Computed values

- Ga₄Te₂SeS in P3m1: PBE+D3(BJ) (remark: doubtful: the cell and its end members may not have kept one structure) mixing energy relative to Ga₂TeSe and Ga₂TeS in the P6̄m2 structure 1.575 meV per atom